{"compound": "Ga3CuO6", "space_group": "Pmna, #53", "method": "r2SCAN meta-GGA", "volume [Å³/atom]": 10.8}